Formula, Case, Theory, Remark, "ΔΔE_TS (covered − clean, each vs. gas phase) [eV]"
reaction N2H4* → 2 NH2* on Ru(10-15) precovered with 2.4 Me-amd per nm², "1.69 nm² cell, Me-amd: N,N'-dimethylacetamidinate", r2SCAN+rVV10//rev-vdW-DF2, the same calculation in rev-vdW-DF2 missed its lab check on clean surfaces' barriers; the clean surface's cell may differ in width, 0.67